First-principles data

Formula & Symmetry & System & Method & Remark & Result \\
\hline
Sn3AsTe2 & C2/m & - & hybrid DFT (HSE06) & - & computed bandgap 0.00 eV \\
CuY$_{2}$Mg$_{2}$ & Ibam & (100) face, 9.5 Å film & DFT (PBEsol) & - & E$_{vac}$ − E$_{F}$ 3.20 eV \\
Al$_{3}$InP$_{3}$Sb & R3m & Mg atom occupying an Al lattice site (next to 4 P), 1 in 12 & DFT (LDA) & doubtful: the moment doesn't fit the electron count, so bands are partly filled on this k-mesh & total spin moment per cell 0.542 μ_B; highest spin magnetic moment among all atomic sites 0.106 μ_B \\
MgZn3O4 & Pm & - & DFT (PBEsol) & - & a 5.193 angstrom; cell length b 3.256 angstrom; length of lattice vector c 5.609 angstrom; conventional unit-cell parameter β 90.00 degrees \\
IrB & Cmcm & (100) face, 6.0 Å film & DFT (LDA) & - & density of states within about 0.2 eV of the Fermi energy 0.460 states/eV per atom \\
Al$_{2}$AgCuPtRhTi$_{2}$ & I$\bar{4}$ & - & HISS+SOC & doubtful: it includes the strain energy of another functional's geometry & ΔH$_{mix}$ relative to Ti$_{2}$RhPtCu$_{2}$Al$_{2}$ (P$\bar{4}$m2) and Ti$_{2}$RhPtAg$_{2}$Al$_{2}$ (P$\bar{4}$m2) 0.788 meV per atom \\
AlAgSe$_{2}$ & P$\bar{4}$m2 & neutral Ag-on-Se antisite defect, 32-atom cell & hybrid DFT (HSE06) & - & avg. 1NN radial relaxation around the defect (+ outward, − inward) 0.161 angstrom; largest host-atom relaxation distance 0.346 angstrom \\
GaNiCoSc & F$\bar{4}$3m & Mn atom occupying a Sc lattice site, 1 in 8 & DFT (r2SCAN) & - & a 5.962 angstrom; average distance from the dopant site to its 8 nearest neighbors 2.489 angstrom; volumetric strain based on volume per atom -1.622 % \\
Bi$_{2}$PdSrO$_{6}$ & R3 & Te atom occupying a Bi lattice site (site 2 of 2), 1 in 8 & DFT (r2SCAN) & - & a 5.959 angstrom; length of lattice vector c 14.80 angstrom; average distance from the dopant site to its 6 nearest neighbors 2.268 angstrom \\
Ga$_{3}$ZnY & I4mm & - & hybrid DFT (HSE06) & - & computed bandgap 0.00 eV \\
MoTa$_{2}$ & I4/mmm & (110) face, 6.8 Å film & DFT (r2SCAN) & - & density of states within about 0.2 eV of the Fermi energy 0.993 states/eV per atom \\
ZnPd$_{6}$Mo & P4/mmm & neutral Zn-on-Pd antisite defect (next to 4 Mo and 8 Pd), 32-atom cell & DFT (r2SCAN) & - & density of states within about 0.4 eV of the Fermi energy 0.561 states/eV per atom \\
YMnGeO5 & P-1 & Sb substituting for Ge, 1 in 4 & DFT (PBEsol) & - & total spin moment per cell 1 μ_B; highest spin magnetic moment among all atomic sites 3.960 μ_B \\
AlIn$_{3}$Sc$_{4}$N$_{8}$ & Pmm2 & P atom occupying a N lattice site (site 3 of 6), 1 in 16 & mBEEF & doubtful: it includes the strain energy of another functional's geometry & substitution energy 3.21 eV \\
SnFe$_{2}$Sr$_{3}$O$_{9}$ & P$\bar{3}$ & neutral vacant Sr site (site 2 of 2), 45-atom cell & r2SCAN+rVV10 & - & density of states within about 0.4 eV of the Fermi energy 0.187 states/eV per atom; spin polarization near E$_{F}$ 33.96 %; total spin moment per cell 22.03 μ_B; highest spin magnetic moment among all atomic sites 3.504 μ_B \\
V$_{2}$Si$_{2}$O$_{7}$ & C2/m & B atom occupying a Si lattice site, 1 in 6 & DFT (r2SCAN) & - & substitution energy 1.80 eV \\
LiRbCsSb & P2$_{1}$/m & - & DFT (r2SCAN) & - & D$_{calc}$ 3.479 g/cm3; mean distance to the closest neighbouring atom 3.241 angstrom; a 6.822 angstrom; cell length b 6.572 angstrom; length of lattice vector c 7.649 angstrom; conventional unit-cell parameter β 104.9 degrees \\
AlGa$_{3}$In$_{4}$N$_{8}$ & Cmm2 & C atom occupying a N lattice site (next to 3 Ga and 1 In), 1 in 16 & DFT (PBEsol) & - & substitution energy 3.29 eV \\
Pt$_{7}$CaSr$_{2}$Si$_{2}$ & C2/m & K atom occupying a Sr lattice site, 1 in 6 & r2SCAN+SOC & doubtful: it includes the strain energy of another functional's geometry & substitution energy 1.67 eV \\
Sn$_{3}$RhIr$_{2}$Mg$_{3}$ & P$\bar{6}$2m & neutral Rh-on-Ir antisite defect, 27-atom cell & DFT (r2SCAN) & - & avg. 1NN radial relaxation around the defect (+ outward, − inward) 0.006 angstrom; largest host-atom relaxation distance 0.016 angstrom \\
AgAu5O4 & C2/m & - & MACE-MPA-0 (machine-learned potential) & - & average volume per atom 17.4 Å3/atom \\
CoLa$_{3}$ & Pnma & (001) face, 16.2 Å film & DFT (r2SCAN) & - & mean distance to the closest neighbouring atom 2.596 angstrom; film thickness (nucleus to nucleus) 16.12 angstrom; minimum distance between any two atoms 2.211 angstrom \\
MnHf$_{3}$Sc$_{3}$Se$_{2}$ & P$\bar{6}$2m & - & MACE-MPA-0 (machine-learned potential) & doubtful: it relaxed to a cell whose proportions differ from the given one's by over 8% & average volume per atom 19.5 Å3/atom \\
V$_{2}$Mg$_{3}$O$_{8}$ & R$\bar{3}$m & (0001) face, 4.6 Å film & LDA+U & - & IP 3.96 eV \\
Na₃HoCl₆ & P2₁/c, #14 & - & DFT (PBEsol) & - & net magnetic moment μ 0.40 μB/atom \\
Zn$_{3}$Au$_{4}$Ti & P4/mmm & Cu atom occupying an Au lattice site, 1 in 16 & DFT (r2SCAN) & - & density of states within about 0.4 eV of the Fermi energy 0.474 states/eV per atom \\
InAl5N5P & Cm & neutral H interstitial, 36-atom cell, from the pure elements & r2SCAN+SOC & - & ΔE$_{f}$ 2.20 eV \\
NiCo$_{4}$ & I4/m & - & DFT (PBEsol) & - & formation energy 0.01 eV per atom \\
SnPbMgSe$_{3}$ & P3m1 & (11$\bar{2}$0) face, 6.2 Å film & revTPSS & - & EA 4.01 eV \\
In$_{4}$Ag & I4/m & (001) face, 4.9 Å film & hybrid DFT (HSE06) & doubtful & E$_{vac}$ − E$_{F}$ 4.14 eV \\
Sr$_{4}$P$_{2}$ClBr & P2/m & - & v2-sregTM & doubtful & average electron effective mass 0.47 mₑ \\
wurtzite GaP & P63mc & Se substituting for Ga, 6.25% Se & revPBE0 & - & computed gap between the highest occupied and lowest unoccupied levels 1.235 eV; total spin moment per cell 1 μ_B; highest spin magnetic moment among all atomic sites 0.254 μ_B \\